Compound & Symmetry & System & Functional & Remark & Result \\
\hline
CdLaAsO & R3̄m & - & r2SCAN & - & bulk modulus 77 GPa \\
CuGeSbI3 & P-3m1 & - & HSE06 with spin-orbit coupling & - & excess of the least direct gap over the band gap by HSE06 with spin-orbit coupling 0.00 eV; narrowing of HSE06's band gap by spin-orbit coupling 0.21 eV \\
NaBaSnTaO6 & P4/nmm & - & r2SCAN & - & bulk modulus 179 GPa \\
BiSr₄LiTe₃(101̄5) & P3̄m1 & - & r2SCAN+rVV10 & - & ionization energy 3.5 eV \\
Pb₄ZnAu₃Y₄ & P4̄3m & - & r2SCAN & - & density 9.80 g/cm³; energy above competing phases 55 meV/atom; cohesive energy 3.99 eV/atom; states at Fermi level 0.30 per eV per atom \\
PrC₁₂Br₂ & C2/m & - & r2SCAN+rVV10 & with most of the surface rearranged & mean surface energy of the equilibrium shape 0.36 J/m²; share of the equilibrium shape on its main form of face 84 %; flatness of the equilibrium shape 14.84; elongation of the equilibrium shape 1.13; sphericity of the equilibrium shape 0.34 \\
PdNiTc₈ & Amm2 & element: Pd & r2SCAN & - & surface energy of the lowest termination of the easiest face 2.05 J/m²; work function of the lowest termination of the easiest face 4.23 eV; share of Pd in the easiest face as seen from above 74 % \\
TiAlPrBaO₆(101) & P4mm & - & r2SCAN & - & surface energy 1.4 J/m² \\